Simulation summary

Crystal & Symmetry & System & Method & Result \\
\hline
LaAg$_{8}$Cu$_{4}$ & C2/m, No. 12 & Ag-site Pd (14-fold site), 1 in 16 & r2SCAN & mean density of states in a window of roughly ±0.4 eV centred on E$_{F}$ 0.332 states/eV per atom \\
NbWIr$_{2}$ & Pmmm, No. 47 & neutral Ir on the W site, 32-atom cell & r2SCAN+SOC & mean density of states in a window of roughly ±0.4 eV centred on E$_{F}$ 0.650 states/eV per atom \\
ScCr3W2 & Cm & - & r2SCAN+rVV10 & mean density of states in a window of roughly ±0.4 eV centred on E$_{F}$ 0.845 states/eV per atom; mixing enthalpy with respect to C2/m ScCr$_{5}$ and C2/m ScW$_{5}$ 54.67 meV atom⁻¹ \\
Ba$_{2}$PdAuAl$_{4}$ & Amm2, No. 38 & - & PBEsol & mean density of states in a window of roughly ±0.4 eV centred on E$_{F}$ 0.516 states/eV per atom \\
RuNi$_{6}$Cu & P4/mmm, No. 123 & neutral Cu on the Ru site, 32-atom cell & r2SCAN & mean density of states in a window of roughly ±0.4 eV centred on E$_{F}$ 1.014 states/eV per atom; spin polarization P close to the Fermi level -43.35 %; largest local magnetic moment (spin contribution) 1.614 μB \\
Cu2ZnO4 & R3m & Au substituting for Zn (6-fold site), 1 in 4 & r2SCAN+SOC & mean density of states in a window of roughly ±0.4 eV centred on E$_{F}$ 0.835 states/eV per atom \\
V2Cr2GaSe8 & Imm2 & - & r2SCAN & mean density of states in a window of roughly ±0.4 eV centred on E$_{F}$ 0.270 states/eV per atom; spin polarization P close to the Fermi level 96.53 %; largest local magnetic moment (spin contribution) 2.988 μB \\
ScPtPd$_{2}$ & P4/mmm, No. 123 & neutral Pt on the Pd site, 32-atom cell & r2SCAN & mean density of states in a window of roughly ±0.4 eV centred on E$_{F}$ 0.665 states/eV per atom \\
ZrTi2Nb2N5 & I4mm & C substituting for N (next to 5 Ti and 1 Zr), 1 in 25 & PBEsol & mean density of states in a window of roughly ±0.4 eV centred on E$_{F}$ 0.383 states/eV per atom \\
Nb3Ru & Fm-3m & - & MS0 & mean density of states in a window of roughly ±0.4 eV centred on E$_{F}$ 0.617 states/eV per atom \\
Fe$_{2}$B$_{3}$ & P6$_{3}$/mmc, No. 194 & - & HSE06 & mean density of states in a window of roughly ±0.4 eV centred on E$_{F}$ 0.226 states/eV per atom \\
La$_{4}$Pd$_{2}$Sn$_{5}$ & C2/m, No. 12 & La-site Y (15-fold site), 1 in 12 & HSE06 & mean density of states in a window of roughly ±0.4 eV centred on E$_{F}$ 0.389 states/eV per atom \\
Hf6In2N & Fm-3m & neutral In vacancy, 36-atom cell & r2SCAN+D3(BJ) & mean density of states in a window of roughly ±0.4 eV centred on E$_{F}$ 0.818 states/eV per atom \\
IrPd$_{2}$Te$_{6}$ & P$\bar{3}$1m, No. 162 & neutral Pd monovacancy, 27-atom cell & r2SCAN & mean density of states in a window of roughly ±0.4 eV centred on E$_{F}$ 0.372 states/eV per atom \\
RuCu$_{4}$Al$_{10}$ & I4/mmm, No. 139 & neutral Al monovacancy (site 2 of 3), 30-atom cell & BEEF-vdW & mean density of states in a window of roughly ±0.4 eV centred on E$_{F}$ 0.389 states/eV per atom \\
Ga4Al4N7As & Cm & neutral O interstitial, 32-atom cell & PBEsol & mean density of states in a window of roughly ±0.4 eV centred on E$_{F}$ 0.008 states/eV per atom \\
Pt9Ge5As & P21/m & middle pair & r2SCAN & mean density of states in a window of roughly ±0.4 eV centred on E$_{F}$ 0.363 states/eV per atom \\
ScPtPdZn & I$\bar{4}$m2, No. 119 & - & PBEsol & mean density of states in a window of roughly ±0.4 eV centred on E$_{F}$ 0.382 states/eV per atom \\
B19 WIr & - & - & r2SCAN & mean density of states in a window of roughly ±0.4 eV centred on E$_{F}$ 0.608 states/eV per atom \\
ordered AuIn$_{0.5}$Al$_{1.5}$ & P$\bar{4}$m2, No. 115 & neutral Au self-interstitial, 24-atom cell & SCAN+rVV10 & mean density of states in a window of roughly ±0.4 eV centred on E$_{F}$ 0.246 states/eV per atom \\
Hf$_{2}$Zr$_{5}$TaN$_{8}$ & P1, No. 1 & N-site O (site 8 of 8), 1 in 16 & BEEF-vdW & mean density of states in a window of roughly ±0.4 eV centred on E$_{F}$ 0.296 states/eV per atom \\
NbCo$_{2}$Cu & Fm$\bar{3}$m, No. 225 & - & HLE17 & mean density of states in a window of roughly ±0.4 eV centred on E$_{F}$ 0.600 states/eV per atom \\
La$_{2}$Pd$_{3}$ZnGe$_{4}$ & P$\bar{4}$m2, No. 115 & neutral Pd monovacancy (4-fold site), 30-atom cell & BEEF-vdW & mean density of states in a window of roughly ±0.4 eV centred on E$_{F}$ 0.450 states/eV per atom \\
RhAg$_{8}$ & I4/mmm, No. 139 & neutral Ag monovacancy (next to 11 Ag and 1 Rh), 27-atom cell & r2SCAN+D3(BJ)-ATM & mean density of states in a window of roughly ±0.4 eV centred on E$_{F}$ 0.455 states/eV per atom \\
Ca3Ta3WN7Cl & Cm & close pair & PBEsol & mean density of states in a window of roughly ±0.4 eV centred on E$_{F}$ 0.346 states/eV per atom \\
Mo$_{2}$V$_{2}$S$_{3}$Te$_{5}$ & P3m1, No. 156 & neutral Mo monovacancy (site 1 of 2), 36-atom cell & r2SCAN+rVV10 & mean density of states in a window of roughly ±0.4 eV centred on E$_{F}$ 0.410 states/eV per atom; spin polarization P close to the Fermi level 9.66 %; total spin magnetic moment of the cell 6.561 μB; largest local magnetic moment (spin contribution) 1.225 μB \\
RuCu$_{3}$Zn$_{4}$ & P4/mmm, No. 123 & neutral Ru monovacancy, 32-atom cell & HSE06 & mean density of states in a window of roughly ±0.4 eV centred on E$_{F}$ 0.279 states/eV per atom \\
YNi$_{2}$Al$_{3}$ & P6/mmm, No. 191 & neutral Y monovacancy (18-fold site), 36-atom cell & HSE06 & mean density of states in a window of roughly ±0.4 eV centred on E$_{F}$ 0.341 states/eV per atom \\
Ba$_{2}$Pd$_{6}$AlB & C2/m, No. 12 & neutral Ba self-interstitial, 30-atom cell & vdW-DF3-opt1 & mean density of states in a window of roughly ±0.4 eV centred on E$_{F}$ 0.386 states/eV per atom \\
Pt2Pd4B & Fddd & neutral B vacancy, 28-atom cell & HSE06 & mean density of states in a window of roughly ±0.4 eV centred on E$_{F}$ 0.790 states/eV per atom \\
β-Ta$_{2}$N & - & N-site S (site 2 of 2), 1 in 9 & HSE06 & mean density of states in a window of roughly ±0.4 eV centred on E$_{F}$ 0.323 states/eV per atom \\
Nb$_{2}$Mo$_{2}$S$_{3}$Se$_{5}$ & P3m1, No. 156 & Se-site As (site 2 of 5), 1 in 15 & GFN1-xTB (tight binding) & mean density of states in a window of roughly ±0.4 eV centred on E$_{F}$ 0.745 states/eV per atom \\